Calculated properties

compound & system & theory & remark & mean abs(C_Q) of ⁶⁷Zn for 20 sites with Zn as that atom [MHz] & lower end of the range of ⁶⁷Zn C_Q magnitudes across 20 sites occupied by zinc [MHz] & unsigned ⁶⁷Zn QCC (C_Q), max. over 20 Zn sites [MHz] & ⁶⁷Zn C_Q magnitude std. dev. (1σ, 20 Zn sites) [MHz] \\
\hline
a-In-Zn-O (cation ratio In:Zn = 1:3) & metal with a share of the trapped electrons at interstitial H (charge -1; with two electrons trapped on metals) & r²SCAN & such values missed their lab check; a learned potential made the glass; most sites may ionize in a larger cell; some sites include a lasting rearrangement of the glass; most sites are probably less stable than at charge +1 & 22.4 & 10.1 & 43.1 & 8.7 \\